Task: estimate the vdW-DF-cx result for a sheet of WMoS4 (Cm) (1 layer).
Answer: CBM depth below vacuum 4.16 eV

Task: estimate the GGA-PBE result for Sn2CGe (Pmn2_1).
Answer: DOS near E_F (about ±0.4 eV) 0.086 states/eV per atom

Task: estimate the MACE-MPA-0 (machine-learned potential) result for AlCo2Nb (P4/mmm).
Answer: elastic stiffness coefficient c44 87.46 GPa, Poisson's ratio (Voigt–Reuss–Hill average) 0.311, polycrystalline longitudinal sound velocity 6.484 km/s, S-wave velocity of the polycrystalline material 3.394 km/s and Debye temperature from elastic wave velocities 480.3 K

Task: estimate the optB88-vdW result for a sheet of NbMoS4 (Cm) (1 layer).
Answer: cleavage energy 0.57 J/m^2

Task: estimate the LDA result for a neutral O vacancy defect (site 6 of 6) in Ti3SrBa2O9 (P4mm) (pure-element reservoirs, 30-atom supercell).
Answer: formation energy 5.49 eV

Task: estimate the GGA-PBEsol result for a neutral Zn vacancy in Mg5ZnO6 (Amm2) (48-atom cell, from the pure elements).
Answer: formation energy 4.86 eV

Task: estimate the PBE+D3(BJ) result for Br substituting for Te in ZrTe2 (P-3m1) (under -0.75% of biaxial strain in the (0001) plane, 25% Br).
Answer: DOS near E_F (about ±0.4 eV) 0.479 states/eV per atom

Q: What does GGA-PBEsol give for B3P2Sb (I-4m2) (remark: doubtful)?
A: The effective mass of electrons is 0.33 m₀.

Q: What does GGA-PBEsol give for a (11-20) slab of Pb3Mg (P-6m2) (film thickness 7.0 Å) (remark: doubtful: it includes the strain energy of another functional's geometry)?
A: The E_surf is 0.41 J/m^2.

Task: estimate the SevenNet-0 (machine-learned potential) result for Cs4H4SeS3O16 (P1).
Answer: enthalpy of mixing ΔH_mix from the P21/c end members CsHSO4 and CsHSeO4 1.487 meV/atom

Task: estimate the GGA-PBE result for a (001) slab of CoRh (~8 Å slab cut parallel to {10-11} of the hexagonal parent structure, with Ru occupying the outermost Co sites).
Answer: work function φ 5.07 eV

Task: estimate the LDA result for a (110) slab of B2 AlPt (film thickness 17.3 Å).
Answer: DOS near E_F (about ±0.2 eV) 0.356 states/eV per atom

Task: estimate the SevenNet-l3i5 (machine-learned potential) result for a 2D slab of ordered In0.5Ga0.5Se (remark: doubtful: the cell and its end members may not have kept one structure).
Answer: E_mix (reference: InSe and GaSe sheets of the same type) 10.42 meV/atom

Q: What does LDA give for Na6SiTe (P-6m2)?
A: The DOS near E_F (about ±0.2 eV) is 0.231 states/eV per atom.

Task: estimate the WC result for a neutral Re antisite on the S site in ReSTe (I-4m2) (supercell size: 24 atoms) (remark: doubtful: the moment doesn't fit the electron count, so bands are partly filled on this k-mesh).
Answer: M_tot per cell 2.672 μ_B and largest atomic spin magnetic moment 1.998 μ_B

Measurements on HgTe (F-43m) find an electron affinity of 5.5 eV.
Task: estimate the GGA-PBEsol result for a (10-10) slab of wurtzite mercury(II) telluride (film thickness 16.0 Å).
Answer: CBM depth below vacuum 4.62 eV

Task: estimate the r²SCAN result for a (010) slab of CdSb (cadmium monoantimonide) (Pbca) (film thickness 12.4 Å).
Answer: ionization potential 4.62 eV

Q: What does GGA-PBEsol give for Si2SnC (P31m)?
A: The bulk modulus is 111 GPa.

Task: estimate the LDA result for a sheet of r-BN (R3m) (3 layers) (remark: doubtful).
Answer: ionization potential 5.84 eV

Q: What does GGA-PBEsol give for the (001) surface of PdSn (Pnma) (9.4 Å film)?
A: The average nearest-neighbor distance ⟨d_NN⟩ is 2.657 Å, the film thickness (nucleus to nucleus) is 8.166 Å and the shortest interatomic distance is 2.651 Å.

Task: estimate the GGA-PBEsol result for a neutral Si vacancy defect (site 2 of 2) in TiSiC2 (P3m1) ((0001) biaxial strain ε = -1.5% (indexed on the ordered crystal's axes), 32 atoms per cell) (remark: doubtful: the cell, or its vacuum, may be too small for this result).
Answer: mean outward NN displacement Δr around the defect 0.605 Å and maximum atomic displacement in the host lattice 1.237 Å

Task: estimate the HSEsol result for a 2D slab of MoSe2 (molybdenum(IV) selenide).
Answer: ionization potential 5.79 eV

Task: estimate the LDA result for a P dopant on a S site (5-fold site) in Co9S8 (nonacobalt octasulfide) (I4/mmm) (1 out of 16) (remark: doubtful: it includes the strain energy of another functional's geometry).
Answer: substitutional energy 0.39 eV

Task: estimate the PBE+D3(BJ) result for a sheet of WMo2S3Se3 (Cm) (1 layer).
Answer: heat of formation -0.72 eV atom⁻¹

Q: What does LDA give for a neutral Si vacancy defect in SiO2 (silicon(IV) oxide) (Imma) (supercell size: 36 atoms)?
A: The M_tot per cell is 4 μ_B and the largest atomic spin magnetic moment is 0.851 μ_B.

Q: What does vdW-DF give for a neutral S vacancy defect (site 2 of 3) in MoTaS3Se (P3m1) (supercell size: 24 atoms)?
A: The DOS near E_F (about ±0.4 eV) is 0.432 states/eV per atom.

Q: What does revPBE give for HfZr5N8 (R-3m)?
A: The V/N is 13.8 Å^3/atom.

Q: What does rev-vdW-DF2 give for a (11-20) slab of ordered Ga0.75Al0.25N (P3m1) (film thickness 4.7 Å) (remark: doubtful: it includes the strain energy of another functional's geometry)?
A: The E_surf is 2.16 J/m^2.

Q: What does MACE-MPA-0 (machine-learned potential) give for a (010) slab of Zr4CN3 (C2/m) (film thickness 8.0 Å)?
A: The E_surf is 2.49 J/m^2.

Q: What does r²SCAN give for a 2D slab of ordered In0.5Ga0.5Se0.5Te0.5 (P3m1) (3L) (remark: doubtful)?
A: The CBM depth below vacuum is 4.34 eV.

Task: estimate the r²SCAN result for Ge3N4 (trigermanium tetranitride) (I-43d).
Answer: computed maximum gap around the Fermi energy 2.245 eV and computed E_gap (HOMO-LUMO) 2.245 eV

Task: estimate the r²SCAN result for Ca2Ti2MnO8 (C2/m).
Answer: largest atomic spin magnetic moment 2.503 μ_B